Simulation summary

formula; space group; case; method; remark; result
nickel disilicide; Fm-3m; interstitial Ag diffusion; r²SCAN; -; "QB(Ag, TS) from Bader charge analysis -0.27 e; local magnetic moment on Ag in the transition state 0 Bohr magnetons; saddle-point relaxation volume 22.7 Å^3; minimum Ag-Si distance at the transition state 2.39 Å; minimum Ag-Ni distance at the transition state 2.52 Å"
added Ag atom in a-W₆₄B₂₀N₁₆; -; relaxed from the largest voids, site-averaged; r²SCAN; a learned potential made the glass; "Bader charge of Ag at its equilibrium site -0.31 e; Ag Bader volume at the local minimum 16.0 Å^3; magnetic moment of Ag at its equilibrium site 0 Bohr magnetons; relaxed NN distance around Ag 2.36 Å"
clean Ag(111) surface; -; "surface Ag atom (bonded to 9 Ag, and to Zn of the adsorbate; level with the adsorbate-free surface's top heavy atom; one of 3 alike) beside the adsorbed product of the step ZnEt2 → ZnEt* + Et*, 0.87 nm⁻² coverage"; r2SCAN on r2SCAN+rVV10 geometries; the product may have lower forms; "Bader effective charge of silver in the ground state -0.08 e; Bader charge on core-ionised Ag, counting the hole's positive charge 0.33 e; initial-state Ag 3d5/2 CLS range over like atoms (max − min) 0.07 eV"
an extra Ag atom in amorphous Ta2O5; -; charge +1, mean over cells; r²SCAN; a learned potential made the glass; "Bader atomic charge of Ag at the TS of the hop 0.66 e; total magnetic moment at the transition state of migration 0.0 Bohr magnetons; d_min(Ag–X), X = any atom, migration saddle point 2.14 Å; E_strain(TS) of the amorphous host, migration 0.84 eV"